Formula; Symmetry; System; Functional; Remark; Result
amorphous In-Ga mixed oxide with a molar In-to-Ga ratio of 3:1; -; "In atom (bonded to 6 O; 2.92 Å from the defect) at interstitial H (charge -1; as H on metal; nearest metals In at 1.8 Å, Ga at 2.1 Å, In at 2.7 Å, In at 2.9 Å and In at 3.3 Å)"; DFT-r2SCAN; "such values missed their lab check, which had only other elements; a learned potential made the glass; usually not the lowest form at this charge; the sign means little, as η is near 1"; "quadrupole coupling C_Q of ¹¹⁵In -167 MHz; field-gradient asymmetry η 0.94"
hydroxylated (010) surface of β-Ga2O3 with terminal and bridging OH densities of 5.8 and 5.8 nm⁻², respectively; -; "reaction O-InCl2* + H2O → O-InCl(OH)* + HCl (co-reactant's ligand exchange; following O-H* + InCl3 → O-InCl2* + HCl; the grafted In is bonded to one O and two OH of the surface), 1.37 nm² cell"; transition-state theory on rev-vdW-DF2//r2SCAN+rVV10; "r2SCAN+rVV10 missed its lab check on barriers; the barrier may be largely the molecule's release from another site; the products lie above the transition state"; "log10 of the rate constant of crossing the barrier in s⁻¹ (from the adsorbed state, 300 °C) 4.9; log10 of the rate constant of crossing the barrier in s⁻¹ (from the adsorbed state, 400 °C) 6.1"
ZnInGaO4; R3m, rhombohedral; antimony dopant on a gallium site, ordered model, charge +2, no free-carrier scattering, 1e20 defects/cm³, 300 K, relaxation-time approximation; HSE06 (partly with r2SCAN force constants) + T-matrix and Boltzmann transport; "the same calculation in r2SCAN missed its lab check on dopants that give free carriers; the defect's scattering is probably a little low; the real, disordered material conducts heat much less well"; phonon mean free path (below which 50% of the heat is carried) 180 nm
a-Si2N2O terminated by NH2 (1.7 nm⁻²), OH (3.4 nm⁻²) and NH (3.4 nm⁻²); -; Hf atom (bonded to 4 Cl, and to 2 N of the surface) of intact adsorbed HfCl4, coverage 0.85 per nm²; r2SCAN ΔSCF on r2SCAN+rVV10 geometries; "not checked against measurements; one small patch, and a learned potential made the glass; the surface is metastable, as it has a lower form; less sure for a transition metal in a compound"; "core-level Hf 4f7/2 binding-energy shift (relative to Hf bonded to 4 Cl in gaseous HfCl4) -2.01 eV; initial-state part of the Hf 4f7/2 shift (relative to Hf bonded to 4 Cl in gaseous HfCl4) -1.04 eV; final-state (screening) part of the Hf 4f7/2 shift (relative to Hf bonded to 4 Cl in gaseous HfCl4) -0.97 eV"
4H-SiC; -; vanadium dopant on a silicon site complexed with a magnesium dopant on a silicon site, 4H polytype, charge +1, spin 1, on the hexagonal site of Si and the quasi-cubic site of Si, about Cs symmetry, nucleus: V with 4 C at 1.82 to 1.97 Å, part of the defect, 3.82 Å from the atom with the most spin; PBEsol on HSE06 geometries; transition-metal guests' couplings missed their lab check; "isotropic ⁵¹V hyperfine coupling a 1.74 MHz; axial ⁵¹V hyperfine coupling b (A∥ = a + 2b) 0.23 MHz"
gas-phase dissociation LaEt2(NH2) → LaEt(NH2) + C2H5; -; -; ωB97M-V//ωB97X-D3(BJ); not checked against measurements; bond dissociation energy at 0 K 2.66 eV
aqueous cleavage of the Hf-N bond of Hf(NH2)3-NHHf(NH2)3 (a cluster model of a nitrogen-rich nitride of Hf) by H2O2 (keeping its O-O bond); -; 3 further explicit waters, etchant at 1 mol/L, a path on which the metal first binds the new group; ωB97M-V/SMD//B3LYP-D4; "this method missed its lab check; includes the metal's uptake of water; the metal may hold too few waters; forms with a further bridge, which can be much lower, were left out"; Gibbs energy of the second transition state relative to the separated reactants (H transfer, 25 °C) -417.5 kJ/mol
the reaction CH3CH2I* → CH3CHI* + H* on Mo(110) precovered with 2.3 acac per nm²; -; 1.75 nm² cell, acac: acetylacetonate; rev-vdW-DF2; "this method missed its lab check on clean surfaces' barriers; the layer has a lower arrangement that the search missed; any barrier to entering the layer is left out"; energy of the transition state relative to the gas-phase reactant 0.02 eV
bare monoclinic ZrO2(-111); -; "surface Zr atom (bonded to 6 O and H; 1.3 Å below the adsorbate-free surface's top heavy atom) beside intact adsorbed trisilylamine, coverage 0.75 per nm²"; HSE06 ΔSCF on r2SCAN+rVV10 geometries; "its lab check passed, but had no case like this; at best metastable, as a reacted form is lower; less sure for a transition metal in a compound"; core-level Zr 3d5/2 binding-energy shift (relative to the substrate's own line) -0.04 eV
isolated Mg atom dissolved interstitially in a-C:H (H atomic fraction 36%); -; charge 0, mean over cells; HSE06 on r2SCAN geometries; "not checked against measurements; the glass is a bond-switching model; a lower path may be missing; the glass settles at the lowest site, which raises the barrier"; barrier to migrate 10 Å from its lowest site 2.18 eV
Zn_Ru substitution at the Σ3 (111)[1-10] STGB in CsCl-type RuAl; -; 6.49 solute atoms per nm²; DFT-r2SCAN; -; "shortest Zn-Ru distance 2.46 Å; shortest Zn-Al distance 2.60 Å; Bader charge of the Zn solute -0.45 e; expansion normal to the boundary, relative to the clean one 0.13 Å"
amorphous In-Ga-Zn oxide (In:Ga:Zn = 1:1:2); -; "O atom (bonded to 2 In and 2 Zn; 3.88 Å from the defect) at interstitial H (charge +1; as a hydroxyl; nearest metals Zn at 2.5 Å, Zn at 2.5 Å, In at 2.7 Å, In at 2.7 Å and In at 2.7 Å)"; DFT-r2SCAN; "such values missed their lab check; a learned potential made the glass; includes a lasting rearrangement of the glass; the sign means little, as η is near 1"; "quadrupole coupling C_Q of ¹⁷O 1.15 MHz; field-gradient asymmetry η 0.93"
amorphous In-Ga-Zn oxide (In:Ga:Zn = 1:4:1); -; "O atom (bonded to 3 Ga; 2.83 Å from the defect) at an O vacancy holding one H (charge +1; as H on metal; the missing O was bonded to 1 In, 2 Ga and 1 Zn; nearest metals Ga at 1.8 Å, Zn at 2.1 Å, Ga at 2.3 Å, In at 2.4 Å and Ga at 3.5 Å)"; HSE06 on r2SCAN geometries; "such values missed their lab check; a learned potential made the glass"; quadrupole coupling C_Q of ¹⁷O 5.12 MHz
low-cristobalite SiO2(101) (single-silanol coverage: 4.9 nm⁻²); -; "band of the twist of CH2 bonded to C and O (the higher in wavenumber of 2 such; one mode per cell) at the reacting site after the step O-HfCl3* + glycol → O-HfCl2(OCH2CH2OH)* + HCl (earlier: HfCl4 binds at O-H and loses Cl as HCl), 1.6 nm² cell"; DFT-PBEsol; "not checked against measurements; another conformer than in r2SCAN+rVV10; the product may have lower forms; rough, from few k-points"; infrared intensity (per cell, summed over both in-plane directions) 25 km/mol
the reaction Al(CH3)3* → Al(CH3)2* + CH3* on Al/Co-terminated CoAl(110) precovered with 3.3 PF3 per nm²; -; 0.91 nm² cell; harmonic transition-state theory on RPBE//rev-vdW-DF2; "an adsorbed state may be short-lived; no saddle, as the path falls straight to the products; DFT didn't follow the whole path"; log10 of the backward rate constant in s⁻¹ (300 °C, per site at unit coverages) -0.5
bare θ-TaN(0001), ending in Ta; -; ordered monolayer of the thiol C8H18S (R-SH → RS* + ½ H2, R = octyl), 3.84 molecules per nm², 2 per cell; rev-vdW-DF2; not checked against measurements; work function of the uncoated surface 5.29 eV
Rh(100) slab, initially bare, with N surface coverage of 13.9 atoms per square nanometre; -; removal of one surface atom as Rh(g), 1.15 nm² cell; r2SCAN+rVV10; "not checked against measurements; a rebuilt layer, which a real surface needn't reach; an upper bound; r2SCAN+rVV10's magnetism here may be an artefact"; removal energy (at the easiest site found, with any ligands taken from the surface) 7.06 eV
beta-Si3N4; -; hydrogen–germanium complex (H_i–Ge_Si), net spin 1 μB at charge -2 and 0 μB at charge -3, in a metastable form at charge -2; DD-r2SCAN; "it has rearranged away from the named sites; one charge is never the lowest (negative U); the pair isn't bound at some charges"; "transition level above valence band (-2/-3) 5.22 eV; transition level below conduction band (-2/-3) 1.73 eV"
clean nickel (111) surface; -; ordered monolayer of the thiol C18H38S (R-SH → RS* + ½ H2, R = octadecyl); rev-vdW-DF2; "not checked against measurements; a small difference, which magnifies errors"; "reaction energy per added molecule (on going from 3.85 to 4.81 per nm², negative if favourable) -3.1 eV; reaction energy per added molecule (on going from 4.81 to 5.50 per nm², negative if favourable) -3.2 eV"
Ta(NtBu)(NEt2)3 adsorbed on bare rutile TiO2(110); -; coverage 0.65 per nm², intact; r2SCAN+rVV10; at best metastable, as a reacted form is lower in r2SCAN+rVV10; "deformation energy of the surface 0.07 eV; deformation energy of the adsorbate 0.32 eV; interaction energy of the deformed adsorbate and surface -1.85 eV; nonlocal dispersion term of the adsorption energy -1.15 eV"
near-interfacial V_Si center in a HfO2-on-Si(001) stack; -; 8.5 Å into the Si from interface 2, the lower (001) face of Si against HfO2, at a site bonded to 4 Si; HISS; "one site in one model; the same calculation in HSE06 missed its lab check"; transition level above valence band of Si (0/-1) 0.95 eV
Mg-for-Ga substitution at a Ga dangling bond with three N back-bonds near the interface of Si3N4 on polar Al0.25Ga0.75N surfaces; -; 0.6 Å into the Al0.25Ga0.75N from interface 1, the metal face, (0001), of Al0.25Ga0.75N against Si3N4; DFT-HSE06; "one site in one model; a metastable level; this method missed its lab check"; transition level above valence band of Al0.25Ga0.75N (0/-1) 3.70 eV
bond-breaking step CH3OH* → CH3* + OH* on Ir(211) with a pre-adsorbed (Cp) layer of 1.6 nm⁻²; -; 1.82 nm² cell; harmonic transition-state theory on r2SCAN+rVV10//rev-vdW-DF2; the same calculation in rev-vdW-DF2 missed its lab check on clean surfaces' barriers; "log10 of the forward rate constant in s⁻¹ (200 °C) -3.0; log10 of the forward rate constant in s⁻¹ (300 °C) -0.2; log10 of the forward rate constant in s⁻¹ (400 °C) 1.7; log10 of the backward rate constant in s⁻¹ (300 °C, per site at unit coverages) -12.2; log10 of the reaction probability per collision from the gas (300 °C, if the layer doesn't block it) -8.6"
freestanding graphene; -; recoil ejection of C from the surface, kick 25° from the outward normal at a random open azimuth to the C atom, which has 3 C-C bonds to the surface and is outermost, 3.91 nm² cell at 0 K, one trajectory after a recoil of 22.07 eV; r2SCAN molecular dynamics; -; "force pulling the C back (at 3.43 fs) 6.63 eV/Å; force pulling the C back (at 6.77 fs) 8.37 eV/Å; force pulling the C back (at 10.79 fs) 6.68 eV/Å; force pulling the C back (at 14.86 fs) 4.74 eV/Å; force pulling the C back (at 20.75 fs) 2.97 eV/Å; force pulling the C back (at 27.84 fs) 1.50 eV/Å"
InP; F-43m, cubic; ordered alloy with Bi substituting for 1 of 8 P atoms, neutral In8P7Bi cell of symmetry F-43m, in tension along [111], other stresses relaxed; DFT-r2SCAN; -; "true tensile stress (at 1% tensile strain) 1.00 GPa; true tensile stress (at 2.5% tensile strain) 2.47 GPa; true tensile stress (at 5% tensile strain) 4.82 GPa; true tensile stress (at 7.5% tensile strain) 6.97 GPa; true tensile stress (at 10% tensile strain) 8.77 GPa; true tensile stress (at 12.5% tensile strain) 10.0 GPa"
amorphous phase of In-Ga-Zn-O with 2:3:1 cation stoichiometry; -; "Ga atom (neighbours O at 1.82, 1.82, 1.82 and 1.91 Å; nearest metal Zn at 3.04 Å; 2.25 Å from the defect) at an O vacancy (charge +2; the missing O was bonded to 2 In, 1 Ga and 1 Zn; nearest metals In at 2.1 Å, Ga at 2.2 Å, In at 2.3 Å, Zn at 2.6 Å and In at 3.2 Å)"; LAK ΔSCF on r2SCAN geometries; "not checked against measurements; a learned potential made the glass; without the cell's charged background, about 0.2 eV higher per unit of positive charge"; core-level Ga 2p binding-energy shift (relative to its element's mean in the defect-free film) 0.07 eV
interstitial O near the interface of orthorhombic Hf0.5Zr0.5O2(100) on amorphous SiO2; -; 5.6 Å into the orthorhombic Hf0.5Zr0.5O2 from interface 2, bonded to 2 Hf + 1 O at charge 0, bonded to 2 Hf + 1 Zr at charge -2; DFT-HSE06; "one site in one model; this method missed its lab check"; isotropic O-17 hyperfine coupling of the atom with the most spin (charge state -1) -75.1 MHz
TiN; Fm-3m, cubic; close-packed ledge of type B (triangular microfacet) on the (111) surface, Ti-terminated,, unreconstructed, one layer high, from the vicinal (332) surface with terraces 13.8 Å wide, second lowest-energy edge termination in PBEsol at midway chemical potentials, whose least coordinated atom is Ti with 2 neighbours, with 0.33 fewer N atoms per period than the crystal and its terraces would have; DFT-PBEsol; such dipoles came out smaller than the few measured ones; step dipole moment per period (positive if it lowers the work function) 0.512 D
Al3Hf; I4/mmm, tetragonal; free-standing (112) slab, 3.05 nm thick,, D022 structure, 13 atomic layers; DFT-r2SCAN; -; "relaxed interlayer spacing (layers 1 and 2 from the top) 2.327 Å; relaxed interlayer spacing (layers 2 and 3 from the top) 2.353 Å; relaxed interlayer spacing (layers 3 and 4 from the top) 2.349 Å"
hydroxylated monoclinic HfO2(-111), with 2.3 terminal OH and 2.3 bridging OH per nm²; -; "reaction O-HfCl3* + O → O-HfOCl2* + Cl (ligand's substitution by a radical; following O-H* + HfCl4 → O-HfCl3* + HCl; the grafted Hf is bonded to two O and one OH of the surface), 1.31 nm² cell"; r2SCAN+rVV10; -; change in the cell's outward dipole (after the step, with any gaseous product gone, from the surface before the step) 0.03 e Å
the aqueous cleavage of the Si-Si bond of Si(OH)-Si at a corner of a ten-atom cage cut from silicon and capped with H, as on a (111) face (a cluster model of silicon) by HF with H3O⁺; -; 3 further explicit waters, etchant at 1 mol/L, its parts already together, associative path; ωB97M-V/C-PCM//B3LYP-D4; "this method missed its lab check; the change with temperature is unreliable; a lower path may exist"; log10 of the Eyring rate per bond in s⁻¹ (80 °C, 1 mol/L of preassociated etchant) -7.5
theta-Al2O3; -; vacancy–hafnium complex (V_Al–Hf_Al), charge 0, spin 1, on the Al site with 4 O at a mean 1.77 Å and the Al site with 4 O at a mean 1.77 Å, about Cs symmetry; DFT-HSE06; the ground state is unsure; "net spin on all the Al atoms -0.03 electrons; net spin on all the Hf atoms 0.00 electrons; net spin on all the O atoms 2.03 electrons"